Computed values

r2SCAN+rVV10//rev-vdW-DF2 gives the elementary step O2* → 2O* on Ru(0001) in the presence of 1.9 acac* per nm² (1.59 nm² cell, acac: acetylacetonate) (remark: the same calculation in rev-vdW-DF2 missed its lab check on clean surfaces' barriers; an adsorbed state may be short-lived; no saddle, as the path falls straight to the products) a forward barrier on the proposed reaction coordinate, measured from the adsorbed reactant of 0.29 eV. rev-vdW-DF2 gives the decomposition of surface-bound Si2H6 to surface-bound SiH3SiH2 and H on Mo(110) with 8.9 coadsorbed Cl atoms per nm² (1.12 nm² cell) (remark: this method missed its lab check on clean surfaces' barriers; an adsorbed state may be short-lived; the layer rearranges into a higher form than its reference, and a lower one may exist; the barrier may be far too high, as the top wasn't joined to the reactant; getting through the layer probably has a higher barrier; no saddle, as the path falls straight to the products) a forward barrier on the proposed reaction coordinate, measured from the adsorbed reactant of 0.57 eV.